Crystal, Space group, Case, Theory, Remark, Result, experimental value
ordered Ge0.75Sn0.25, P-4m2, -, GFN1-xTB (tight binding), -, mean atomic volume 26.1 A^3/atom, -
ordered In1.5Sc1.5BN4, P3m1, -, MACE-MPA-0 (machine-learned potential), -, mean atomic volume 13.2 A^3/atom, -
cubic SrSnO3, Pm-3m, -2% uniaxial strain along [001], DFT-PBEsol, -, calculated E_gap 1.01 eV, "unstrained SrSnO3 (perovskite, Pnma): optical gap 4.06 eV"
Cr-Ir compound CrIr3, Pm-3m, -, DFT-PBE, -, mean atomic volume 13.9 A^3/atom, -
Zn6SSe5, C2/m, -, DFT-PBE, -, mean atomic volume 18.9 A^3/atom, -
LiBiTiSnO6, R3, "ε = +2.25% along [11-20], all other strain components zero", DFT-PBEsol, -, calculated E_gap 2.20 eV, -
ordered Sn0.25Si0.25Ge0.5, P3m1, -0.75% equibiaxial strain in (0001), DFT-PBEsol, -, lattice parameter along the a axis 4.070 angstrom; c-axis length 20.42 angstrom; ρ 4.967 g/cm^3; ⟨dNN⟩ 2.469 angstrom; minimum first-shell distance around Sn 2.562 angstrom; maximum first-shell Sn–neighbour separation r_max 2.648 angstrom, -
MnVAsPb, P3m1, -, WC, -, calculated E_gap 0.00 eV, -
TiHf2NbSi4, Pmmm, +3.6% shear strain between [010] and [001], DFT-PBEsol, -, DOS within ~0.2 eV of EF 0.524 states/eV per atom; elastic strain energy 0.424 meV/atom; shear stress σs 0.352 GPa, -
lanthanum yttrium lutetium oxide (LaYLu2O6), P-3m1, -, SevenNet-0 (machine-learned potential), -, E_f -3.59 eV atom⁻¹, -
Cd2SSe, P3m1, +1% biaxial strain in the (0001) plane, DFT-PBEsol, -, calculated minimum direct band gap 0.514 eV, -
Pd, Fm-3m, -1% biaxial strain in the (001) plane, DFT (LDA), -, DOS within ~0.2 eV of EF 2.101 states/eV per atom; average electron speed at the Fermi level 3.017 10⁵ m/s, -
platinum palladium nickel germanide (PtPd2NiGe4), Pm, -1.5% equibiaxial strain in (001), RPBE, -, calculated E_gap 0.00 eV, -
lanthanum yttrium aluminum oxide (LaYAl2O6), R32, -, DFT-PBE, -, lattice parameter along the a axis 5.362 angstrom; c-axis length 13.00 angstrom; ρ 5.813 g/cm^3; ⟨dNN⟩ 2.003 angstrom; minimum first-shell distance around Y 2.290 angstrom; maximum first-shell Y–neighbour separation r_max 2.290 angstrom, -
AsSbSTe2, -, sheet, DFT (LDA), doubtful, IP 5.95 eV, -
hexagonal cadmium telluride, -, -, DFT-r2SCAN, -, lowest q = 0 optical phonon frequency ν_opt (minus sign if imaginary) 28.45 cm⁻¹, -